Calculated properties

- orthorhombic CaAgF₃ (Pnma, no. 62): DFT-r2SCAN heat of formation -2.94 eV atom⁻¹
- orthorhombic CaAgIn₆ (Cmmm, no. 65): DFT-r2SCAN ε1 at 633 nm -30, ε″(633 nm) 18
- rhombohedral Ta₂V₃Si (R3̄m, no. 166): DFT-r2SCAN calculated band gap including spin-orbit coupling 0.00 eV
- rhombohedral CrTa₃(PO₄)₆ (R3, no. 146): r²SCAN+U electron effective mass in the ab plane 5.8 m_0, effective mass of electrons along the crystallographic c axis 4.9 m_0
- orthorhombic Sc₈Ru₂Ag (Imm2, no. 44): DFT-r2SCAN ε1 at 633 nm 3.7, ε″(633 nm) 19
- tetragonal Ba₂V₂OSe₂F₂ (I4/mmm, no. 139): DFT-HSE06 calculated energy band gap 1.83 eV
- tetragonal K₃Re₂NCl₁₀ (I4/mmm, no. 139): r²SCAN+rVV10 heat of formation -1.46 eV atom⁻¹
- rhombohedral W₃Mn₂₀C₆ (R3̄m, no. 166): DFT-r2SCAN 11 component of the elastic stiffness tensor in Voigt notation 273 GPa, 12 component of the elastic stiffness tensor in Voigt notation 47.4 GPa, 13 component of the elastic stiffness tensor in Voigt notation 85.3 GPa, 33 component of the elastic stiffness tensor in Voigt notation 316 GPa, 44 component of the elastic stiffness tensor in Voigt notation 90.0 GPa, 14 component of the elastic stiffness tensor in Voigt notation 15.0 GPa